First-principles data

formula	space group	case	method	remark	result
gas-phase dissociative ionization e⁻ + In(dmae) → In⁺ + dmae + 2 e⁻	-	dmae: 2-dimethylaminoethoxo	ωB97M-V//ωB97X-D3(BJ)	not checked against measurements	thermochemical threshold energy at 0 K 9.55 eV
splitting of Si(OCH3)2(CH2CH2CH3)-OCH3 at its Si-O bond by OH⁻ dissolved in water	-	microsolvated by 3 extra waters, 1 mol/L etchant, associative route	PBE0-D3(BJ)/SMD//B3LYP-D4	this method missed its lab check	Gibbs energy barrier at 25 °C (largest rise from the reactants or any minimum reached first) 86.7 kJ/mol; log10 of the Eyring rate per bond in s⁻¹ (25 °C, 1 mol/L of etchant) -2.4
(0001)-oriented 4H-SiC whose topmost Si atoms each carry one chemisorbed H	-	reaction Si-H* + MoOCl4 → Si-(MoOCl4·H)*, cell footprint 0.98 nm²	optB88-vdW//r2SCAN+rVV10	not checked against measurements; on the hexagonally stacked one of this polytype's two terraces	reaction energy (from the separated reactants to the adsorbed products) -0.42 eV
carbon	Fd-3m, #227	biaxial tension, εxx = εyy, σzz = 0, z ⊥ (111)	r2SCAN	-	strain normal to the plane (at 24% biaxial strain) -1.5 %; strain normal to the plane (at 26% biaxial strain) -1.6 %
Ti(OH)3(OTi(OH)3) → Ti(OH)3(OP(O)(OH)2) step in water (H3PO4 consumed, Ti(OH)4 produced)	-	1 mol dm⁻³ in pure water, undissociated forms, no explicit solvent	ωB97M-V/SMD//B3LYP-D4	checked against only a few measurements	Gibbs energy of reaction at 25 °C -0.7 kJ/mol; electronic energy of reaction 4.1 kJ/mol
gas-phase ligand-exchange reaction MoCl4 + SiH3N(CH3)2 → Mo(N(CH3)2)Cl3 + SiH3Cl	-	-	PW6B95-D3(BJ)//ωB97X-D3(BJ)	not checked against measurements	activation enthalpy at 298 K (from separated reactants, triplet path) -11.2 kJ/mol
isolated Au adatom on the bare AlN(10-10) surface	-	-	transition-state theory on PBEsol with r2SCAN+rVV10's prefactor	the same calculation in r2SCAN+rVV10 missed its lab check on barriers	rate per path of hopping in the second easiest direction (25 °C) 0.47 s⁻¹; rate per path of hopping in the second easiest direction (100 °C) 180 s⁻¹; rate per path of hopping in the second easiest direction (250 °C) 160000 s⁻¹; rate per path of hopping in the second easiest direction (400 °C) 7.1e+06 s⁻¹
N at the Mo/β-Si3N4 coincidence phase boundary, (110) plane of Mo against (0001) plane of β-Si3N4	-	Γ = 1/1.05 atoms/nm², 15:2 interface supercell, twisted by 19.5°, Si3N4 lattice strained 3.6% and 1.5%	RPBE	the same calculation in r2SCAN missed its lab check; an idealized interface, with no sites tried inside the Si3N4; the fracture surfaces are metastable	Rice-Wang change in the work of separation per solute atom (negative if embrittling) (solute on the Mo fracture surface) -0.71 eV
Cu2O(100) with 5.6 bridging OH per nm² (a model of copper's native oxide)	-	reaction O-H* + Ru(tmm)(CO)3 → O-Ru(CO)3(tmm·H)* (Ru(tmm)(CO)3 = tricarbonyl(trimethylenemethane)ruthenium) at a full inhibitor layer of butylphosphonic acid (bound by BuPO3H2 + OH* → PC4H10O3* + H2O; 5.6 per nm²), less one molecule per cell,, 1.43 nm² cell	HSE06-D3(BJ)//r2SCAN+rVV10	not checked against measurements; from a constrained structure, not a true saddle; the reference layer relaxed to a lower form	transition-state energy (relative to the separated reactants) 4.98 eV; activation barrier (from the adsorbed state) 5.58 eV; shift of the transition-state energy by the inhibitor (inhibited less uninhibited surface, each at its best site) 4.66 eV
the Σ5 (430)/(100)[001] asymmetric tilt grain boundary in CsCl-type NiAl	-	-	r2SCAN	-	radius of the largest interstitial hole, to the nearest nucleus 2.10 Å
perovskite-type SrTiO3/SrSnO3 superlattice with (111) interfaces	-	repeating sequence of 2 then 2 cation planes, unstressed cell	PBEsol	not checked against measurements	energy relative to 0.5 perovskite SrTiO3 + 0.5 perovskite SrSnO3 52.8 meV per formula unit
gas-phase reaction PH2(tBu) → PH2 + tBu	-	-	PBE0-D3(BJ)	-	bond dissociation enthalpy at 298 K 259.8 kJ/mol; reaction entropy at 298 K and 1 bar 184 J/(mol K)
polar orthorhombic (Pca21) Hf0.5Zr0.5O2 with Ga on 3.12% of the cation sites and Ta on 3.12% of the cation sites	-	stress-free, single Hf15Zr15GaTaO64 special quasirandom structure, collective polarization reversal through the nonpolar tetragonal intermediate	PBEsol	not checked against measurements	switching barrier 45.0 meV per formula unit; energy of the reversed state relative to the start, with the dopants left in place 0.4 meV per formula unit; spontaneous polarization (half the charge switched along c) 52.5 μC/cm²
dissociation of adsorbed Si2H6 into adsorbed SiH3SiH2 and H on (CH3)3CN-precovered Mo(110) (2.9 (CH3)3CN per nm²)	-	1.75 nm² of surface per periodic cell	harmonic transition-state theory on rev-vdW-DF2	this method missed its lab check on clean surfaces' barriers; an adsorbed state may be short-lived; the saddle is mainly another motion than the bond's breaking	log10 of the backward rate constant in s⁻¹ (300 °C, per site at unit coverages) -13.3
reduced-density amorphous InGaZnO4 (ρ = 5.24 g cm⁻³)	-	O atom (neighbours Ga at 1.87 Å (which has 4 O), In at 2.03 Å (5 O), In at 2.19 Å (5 O); 2.39 Å from the defect) at an O vacancy (charge +2; the missing O was bonded to 1 In and 2 Zn; nearest metals Zn at 2.2 Å, In at 2.4 Å, Zn at 3.0 Å, Ga at 3.1 Å and Ga at 3.2 Å)	LAK ΔSCF on r2SCAN geometries	not checked against measurements; a learned potential made the glass; without the cell's charged background, about 0.2 eV higher per unit of positive charge	core-level O 1s binding-energy shift (relative to its element's mean in the defect-free film) 0.79 eV
SiBr3N(CH3)2_ads → SiBr2N(CH3)2_ads + Br_ads on silicon-terminated tetragonal WSi2(112)	-	-	rev-vdW-DF2	this method missed its lab check	activation barrier from the adsorbed reactant 0.54 eV; energy of the transition state relative to the gas-phase reactant -0.50 eV
amorphous Ga-Zn oxide (Ga:Zn = 5:1)	-	O atom (bonded to 3 Ga; 2.56 Å from the defect) at interstitial H (charge -1; as H on metal; nearest metals Ga at 1.7 Å, Ga at 2.0 Å, Ga at 2.2 Å, Ga at 2.7 Å and Ga at 2.9 Å)	HSE06 on r2SCAN geometries	such values missed their lab check; a learned potential made the glass; usually not the lowest form at this charge	quadrupole coupling C_Q of ¹⁷O 6.54 MHz
gas-phase ion-pair formation e⁻ + GaMe(SiMe3) → Ga(SiMe3)⁺ + CH3⁻ + e⁻	-	-	CCSD(T)//ωB97X-D3(BJ)	not checked against measurements	thermochemical threshold energy at 0 K 8.31 eV
α-cristobalite SiO2(101) surface with 4.9 single silanol groups per nm²	-	surface O atom (bonded to H and Si, and to Ru of the adsorbate; 0.3 Å below the adsorbate-free surface's top heavy atom) beside the adsorbed product of the step Ru(chd)(CO)3 → Ru(chd)(CO)2* + CO (chd = 1,3-cyclohexadiene), adsorbate coverage of 0.61 per nm²	r2SCAN ΔSCF on r2SCAN+rVV10 geometries	its lab check passed, but had no case like this; the product may have lower forms	core-level O 1s binding energy (from the vacuum level of the adsorbate-free surface, calibrated to one measured line) 538.81 eV; core-level O 1s binding-energy shift (relative to the substrate's own line) 0.84 eV; initial-state part of the O 1s shift (relative to the substrate's own line) 0.88 eV; final-state (screening) part of the O 1s shift (relative to the substrate's own line) -0.04 eV
the reaction Ru(tmm)(CO)3* → Ru(tmm)(CO)2* + CO* on Ru(0001) precovered with 7.5 NH per nm²	-	1.59 nm² cell, tmm: trimethylenemethane	r2SCAN+rVV10//rev-vdW-DF2	the same calculation in rev-vdW-DF2 missed its lab check on clean surfaces' barriers; the barrier may be too high, as the path starts above the reactants' lowest state; an earlier saddle may be higher; the clean surface's value is doubtful	energy of the transition state less that on the clean surface, both relative to the gas 1.00 eV
freestanding (001)-oriented Hf0.5Zr0.5O2 thin film 6 cation layers thick, cut from the ferroelectric orthorhombic Pca2_1 phase	-	polar axis c, Hf and Zr in alternate planes, at -1.5% biaxial strain, with 1 × (OH⁻ added on the positive face and H⁺ added on the negative face) per 26 Å² cell	r2SCAN+rVV10	not checked against measurements	in-plane stress along the cell's 4.96 Å edge (of the equally strained bulk crystal, positive if tensile) -7.48 GPa; in-plane stress perpendicular to the cell's 4.96 Å edge (of the equally strained bulk crystal, positive if tensile) -7.88 GPa; in-plane shear stress magnitude along the cell's 4.96 Å edge (of the equally strained bulk crystal) 0.11 GPa; surface stress along the cell's 4.96 Å edge (positive if tensile) 2.77 N/m; surface stress perpendicular to the cell's 4.96 Å edge (positive if tensile) 0.02 N/m; magnitude of the shear surface stress along the cell's 4.96 Å edge 2.56 N/m
HCOF → CHF + O (gas phase)	-	-	PBE0-D3(BJ)//ωB97X-D3(BJ)	not checked against measurements	bond dissociation energy at 0 K 8.11 eV
gallium(III) nitride	-	Ga-site As, spin-polarized, total moment 0 μB at charge state +2 and 1 μB at charge state +1	HISS	one charge is never the lowest (negative U); such values missed their lab check	vertical photoionization energy (electron release from charge +1) 2.47 eV; vertical emission energy if radiative (hole capture at charge +1) 1.59 eV
bond scission in (CH3)3CNH2* to give CH3C(CH3)CH3* and NH2* on a β-Mo2N(001) slab terminated by Mo and N atoms	-	-	r2SCAN+rVV10//rev-vdW-DF2	not checked against measurements	reaction energy (each species adsorbed separately) -0.43 eV